DFT results

Q: What does GGA-PBEsol give for a sheet of ZrTiP2Cl2 (+2% biaxial strain in its plane) (remark: doubtful)?
A: The electron work function is 5.5 eV.

Task: estimate the r²SCAN result for an isolated sheet of TaSSe (remark: doubtful).
Answer: electron work function 5.9 eV

Q: What does GGA-PBEsol give for a sheet of ZrSnS2Se2 (-1% biaxial strain in its plane)?
A: The electron work function is 6.1 eV.

Task: estimate the GGA-PBE result for an isolated sheet of SbNbSe<sub>4</sub> (+3% biaxial strain in its plane).
Answer: electron work function 5.4 eV

Task: estimate the LDA result for an isolated sheet of Mo<sub>3</sub>SnTe<sub>8</sub> (remark: doubtful).
Answer: electron work function 4.8 eV

Task: estimate the GGA-PBE result for an isolated sheet of SnSeTe.
Answer: electron work function 5.2 eV

Task: estimate the GGA-PBE result for a sheet of VSeTe (+0.75% uniaxial strain in its plane, at right angles to a shortest lattice vector) (remark: doubtful).
Answer: electron work function 5.2 eV

Q: What does GGA-PBEsol give for a sheet of VTe2?
A: The electron work function is 5.1 eV.

Task: estimate the GGA-PBE result for an isolated sheet of MgSiSe<sub>3</sub> (remark: doubtful).
Answer: electron work function 6.2 eV

Q: What does GGA-PBE give for an isolated sheet of Ga<sub>2</sub>Se<sub>2</sub>Te (on the lattice of Sb2Se2Te) (remark: doubtful)?
A: The electron work function is 5.4 eV.

Q: What does GGA-PBEsol give for an isolated sheet of SnSSe (on the lattice of WSSe) (remark: doubtful)?
A: The electron work function is 5.0 eV.

Task: estimate the rev-vdW-DF2 result for a sheet of TiSnS4 (remark: doubtful).
Answer: electron work function 6.4 eV

Q: What does GGA-PBE give for a sheet of CrNbS4?
A: The electron work function is 5.8 eV.

Task: estimate the HSEsol result for an isolated sheet of CrAsSe<sub>4</sub> (-1.5% biaxial strain in its plane) (remark: doubtful: this k-mesh is coarse for a metal).
Answer: electron work function 5.8 eV

Task: estimate the GGA-PBE result for an isolated sheet of MnSiS<sub>3</sub> (remark: doubtful).
Answer: electron work function 4.5 eV

Q: What does GGA-PBE give for a sheet of HfZrSn2Se8 (+2.4% uniaxial strain in its plane, at right angles to a shortest lattice vector, other dimensions held)?
A: The electron work function is 5.8 eV.

Task: estimate the r²SCAN result for an isolated sheet of HfSnS<sub>2</sub>Se<sub>2</sub> (+3% uniaxial strain in its plane, at right angles to a shortest lattice vector) (remark: doubtful).
Answer: electron work function 6.1 eV

Task: estimate the GGA-PBE result for an isolated sheet of HfSTe.
Answer: electron work function 4.9 eV

Task: estimate the LDA result for an isolated sheet of ZrSnSe<sub>3</sub>Te (remark: doubtful).
Answer: electron work function 5.6 eV

Q: What does GGA-PBEsol give for a sheet of TaS2?
A: The electron work function is 5.9 eV.

Q: What does GGA-PBE give for a sheet of ZrCl (+1.6% biaxial strain in its plane)?
A: The electron work function is 3.8 eV.

Q: What does r²SCAN give for an isolated sheet of SnTe<sub>2</sub>?
A: The electron work function is 5.4 eV.

Q: What does GGA-PBEsol give for an isolated sheet of MoSe<sub>2</sub>?
A: The electron work function is 5.0 eV.

Task: estimate the GGA-PBEsol result for an isolated sheet of TiSSe.
Answer: electron work function 5.5 eV